Simulation summary

1. cubic Ag (110)/tetragonal BaTiO$_3$ (110) stack, lattice match 2: r2SCAN+rVV10 (remark: this method failed a lab check: work of separation) work of separation (WoS) 0.903 J/m^2
2. monoclinic Ir$_4$Si$_5$ (001)/hexagonal WC (10$\bar{1}$0) stack, lattice match 2: r2SCAN+rVV10 work of separation (WoS) 3.64 J/m^2, shortest film–substrate distance 1.84 Å, contact potential difference (CPD) -0.427 eV
3. LaScO$_3$ (001) with a Rh (001) overlayer: r2SCAN+rVV10 (remark: this method failed a lab check: a work of adhesion's change between two substrates) interfacial cleavage energy 1.82 J/m^2, adhesion work (no more than twice the surface energy of the metal) 1.82 J/m^2, equilibrium wetting angle θ$_{eq}$ 114 °
4. trigonal Sb$_2$Te (0001)/cubic Li$_2$O (111) stack: r2SCAN+rVV10 (remark: this method failed a lab check: work of separation) work of separation (WoS) 0.293 J/m^2
5. cubic TiN (100)/tetragonal TiAlN$_2$ (001) [rock salt (100)] stack, lattice match 3: r2SCAN+rVV10 work of separation (WoS) 1.36 J/m^2, shortest film–substrate distance 2.10 Å, contact potential difference (CPD) 1.18 eV
6. hexagonal WS$_2$ (0001)/tetragonal InGaAs$_2$ (112) [zincblende (110)] stack: r2SCAN+rVV10 work of separation (WoS) 0.243 J/m^2, shortest film–substrate distance 3.26 Å, interface dipole potential step ΔV 0.0331 eV
7. orthorhombic NiSi (001)/tetragonal CaO$_2$ (001) stack: r2SCAN+rVV10 (remark: this method failed a lab check: work of separation) work of separation (WoS) 4.75 J/m^2
8. hexagonal Mg (0001)/tetragonal ZrH$_2$ (112) stack, lattice match 4: r2SCAN+rVV10 work of separation (WoS) 1.46 J/m^2, shortest film–substrate distance 2.10 Å, contact potential difference (CPD) 0.723 eV
9. rhombohedral CaCN$_2$ (01$\bar{1}$2)/cubic Si (110) stack, lattice match 3: r2SCAN+rVV10 work of separation (WoS) 0.830 J/m^2, shortest film–substrate distance 1.89 Å, interface dipole potential step ΔV -3.32 eV
10. cubic Al (111)/orthorhombic Ca$_2$Sn (100) stack: r2SCAN+rVV10 (remark: this method failed a lab check: work of separation) work of separation (WoS) 1.06 J/m^2
11. F-43m GaP(110) on P212121 BaSiO3(001): r2SCAN+rVV10 work of separation (WoS) 0.823 J/m^2, shortest film–substrate distance 2.02 Å, interface dipole potential step ΔV 2.67 eV
12. BaF$_2$ (110) with a Pt (111) overlayer: r2SCAN+rVV10 (remark: this method failed a lab check: a work of adhesion's change between two substrates) interfacial cleavage energy 0.480 J/m^2, adhesion work (no more than twice the surface energy of the metal) 0.483 J/m^2, equilibrium wetting angle θ$_{eq}$ 140 °
13. monoclinic SrBiO$_3$ (011)/hexagonal InN (10$\bar{1}$0) stack: r2SCAN+rVV10 work of separation (WoS) 1.23 J/m^2, shortest film–substrate distance 2.13 Å, interface dipole potential step ΔV -1.35 eV
14. P6422 TaSi2(10-10) on Pm-3m LaZn(110): r2SCAN+rVV10 work of separation (WoS) 2.92 J/m^2, shortest film–substrate distance 2.47 Å, contact potential difference (CPD) 1.49 eV
15. orthorhombic SrCaGe (001)/rhombohedral Al$_2$O$_3$ (0001) stack: r2SCAN+rVV10 work of separation (WoS) 2.03 J/m^2, shortest film–substrate distance 2.35 Å, interface dipole potential step ΔV 1.25 eV
16. hexagonal PtSn (10$\bar{1}$1)/cubic NiO (100) stack: r2SCAN+rVV10 (remark: this method failed a lab check: work of separation) work of separation (WoS) 1.42 J/m^2
17. trigonal TiS$_2$ (0001)/cubic KMnF$_3$ (111) stack: r2SCAN+rVV10 work of separation (WoS) 0.356 J/m^2, shortest film–substrate distance 2.62 Å, interface dipole potential step ΔV 0.300 eV
18. hexagonal ThIr$_5$ (0001)/hexagonal GaS (0001) stack: r2SCAN+rVV10 (remark: this method failed a lab check: work of separation) work of separation (WoS) 1.35 J/m^2
19. cubic Li (100)/cubic Ag (100) stack, lattice match 3: r2SCAN+rVV10 work of separation (WoS) 1.73 J/m^2, shortest film–substrate distance 2.63 Å, contact potential difference (CPD) -1.21 eV
20. Pnma Fe3C(010) on Pm-3m LaZn(111): r2SCAN+rVV10 work of separation (WoS) 3.17 J/m^2, shortest film–substrate distance 2.50 Å, contact potential difference (CPD) 0.889 eV
21. rhombohedral Sb (01$\bar{1}$5)/hexagonal YCuO$_2$ (10$\bar{1}$0) stack: r2SCAN+rVV10 (remark: this method failed a lab check: work of separation) work of separation (WoS) 0.395 J/m^2
22. hexagonal NiSb (10$\bar{1}$1)/hexagonal Sr (0001) stack, lattice match 3: r2SCAN+rVV10 work of separation (WoS) 2.14 J/m^2, shortest film–substrate distance 2.80 Å, contact potential difference (CPD) 1.61 eV
23. tetragonal Mn$_2$Au (001)/cubic Cu (100) stack, lattice match 2: r2SCAN+rVV10 work of separation (WoS) 2.88 J/m^2, shortest film–substrate distance 2.44 Å, contact potential difference (CPD) 0.00325 eV
24. hexagonal Mg (0001)/monoclinic Nb$_2$Se$_3$ (10$\bar{1}$) stack: r2SCAN+rVV10 work of separation (WoS) 0.831 J/m^2, shortest film–substrate distance 2.60 Å, contact potential difference (CPD) -0.952 eV
25. I41md NbP(103) on P-3m1 TiTe2(0001): r2SCAN+rVV10 work of separation (WoS) 0.501 J/m^2, shortest film–substrate distance 3.00 Å, contact potential difference (CPD) 0.00126 eV
26. cubic YSb (100)/cubic TiN (100) stack, lattice match 2: r2SCAN+rVV10 work of separation (WoS) 0.879 J/m^2, shortest film–substrate distance 2.60 Å, contact potential difference (CPD) 1.24 eV
27. cubic Pt (111)/cubic Nb$_3$Ge (111) stack: r2SCAN+rVV10 work of separation (WoS) 4.83 J/m^2, shortest film–substrate distance 2.57 Å, contact potential difference (CPD) 2.20 eV
28. cubic KMgH$_3$ (110)/orthorhombic Sr$_2$Ta$_2$O$_7$ (010) stack: r2SCAN+rVV10 work of separation (WoS) 0.708 J/m^2, shortest film–substrate distance 2.35 Å, interface dipole potential step ΔV 0.563 eV
29. F-43m ScPtSb(100) on Fm-3m KCl(100): r2SCAN+rVV10 work of separation (WoS) 0.550 J/m^2, shortest film–substrate distance 3.02 Å, interface dipole potential step ΔV 2.27 eV
30. cubic YH$_2$ (111)/hexagonal WC (10$\bar{1}$1) stack, lattice match 3: r2SCAN+rVV10 work of separation (WoS) 2.49 J/m^2, shortest film–substrate distance 1.86 Å, contact potential difference (CPD) -1.38 eV
31. I-42d ZnSiAs2(110) on C2/m HgCdO2(11-1): r2SCAN+rVV10 work of separation (WoS) 1.31 J/m^2, shortest film–substrate distance 1.58 Å, interface dipole potential step ΔV 0.329 eV
32. trigonal MgBe$_2$N$_2$ (0001)/tetragonal SrO$_2$ (001) stack: r2SCAN+rVV10 work of separation (WoS) 0.542 J/m^2, shortest film–substrate distance 1.88 Å, interface dipole potential step ΔV 0.783 eV